Within LDA, a neutral S vacancy (site 8 of 8) in Ta2NbWS8 [P3m1] (48-atom cell, from the pure elements) (remark: doubtful: it includes the strain energy of another functional's geometry) is found to have an E$_{f}$ of 4.10 eV.
A thin (11-20)-oriented layer of ordered Hf$_{0.5}$Ti$_{0.5}$Ni (thickness ≈ 8 Å, indices referred to the ordered cell, Pd substituted for the outermost Ni) was studied in HSE06, where its density of states within about 0.2 eV of the Fermi energy equals 0.468 states/eV per atom.
V$_{\mathrm{Cs}}^{0}$ in Cs2 H4 Pt1 [P4$_{2}$/mnm] (vs. pure elements, 28 atoms/cell) was studied in MACE-MPA-0+D3(BJ) (machine-learned potential), where its E$_{f}$ equals 2.09 eV.
The (10-10) surface of IrCo5 [P-62m] (11.3 Å film) was studied in PBEsol, where its surface energy σ equals 2.87 J m-2.
V$_{\mathrm{Ge}}^{0}$ (site 2 of 2) in rhombohedral GST-427 (supercell of 52 atoms) was studied in r2SCAN+rVV10, where its calculated largest E$_{g}$ near the Fermi energy equals 0.390 eV and its calculated energy gap between occupied and unoccupied states equals 0.000 eV.
Within PET-OMat-S (machine-learned potential), the (100) surface of Mn3Ni [I4/mmm] (8.7 Å film) is found to have a surface energy σ of 2.40 J m-2.
The (10-10) surface of Ni7Cu2 [P-62m] (17.6 Å film) was studied in BEEF-vdW, where its density of states within about 0.2 eV of the Fermi energy equals 1.535 states/eV per atom, its spin polarization P close to the Fermi level equals -77.59 % and its max. atomic spin moment m$_{s}$ equals 0.712 Bohr magnetons.
YMnFeGe2 [F222] was studied in SevenNet-0 (machine-learned potential), where its E$_{mix}$ (ref. YMn$_{2}$Ge$_{2}$ and YFe$_{2}$Ge$_{2}$, both I4/mmm) equals 2.759 meV per atom.
Ti$_{\mathrm{Cu}}$ in chalcopyrite copper indium sulfide [I-42d] (10% Ti substitution) was studied in PBEsol (remark: doubtful: the moment doesn't fit the electron count, so bands are partly filled on this k-mesh), where its calculated energy gap between occupied and unoccupied states equals 0.000 eV.
Within BEEF-vdW, Au$_{\mathrm{Zn}}$ in Cu2 Ge1 S1 Te3 Zn1 [Cm] (site fraction 1/4) is found to have a density of states within about 0.4 eV of the Fermi energy of 0.265 states/eV per atom.
Pb substituting for Al (3-fold site) in IrAl3 [P63/mmc] (1.85% Pb) was studied in PBEsol, where its a-axis lattice constant equals 4.295 Å, its unit-cell edge length c equals 7.728 Å, its average distance from the impurity site to the 3 nearest atoms equals 2.775 Å and its volumetric strain based on volume per atom equals 1.159 %.
LaZn3Si [I4mm] was studied in r2SCAN+SOC, where its density of states within about 0.2 eV of the Fermi energy equals 0.259 states/eV per atom.
Within SevenNet-l3i5 (machine-learned potential), Ba2 Bi1 I1 [R-3m] (remark: doubtful: it relaxed to a cell whose proportions differ from the given one's by over 8%) is found to have a mean atomic volume of 46.9 A^3/atom.
Within optB88-vdW, Al3 Pt1 Y4 [Pmm2] is found to have a density of states within about 0.4 eV of the Fermi energy of 0.869 states/eV per atom.
A neutral H interstitial in Ca6S5 [C2/m] (33-atom cell) was studied in r2SCAN, where its max. displacement of host atoms equals 0.071 Å.
C1 Hf2 N7 Zr6 [P-1] was studied in HSE06, where its density of states within about 0.4 eV of the Fermi energy equals 0.264 states/eV per atom.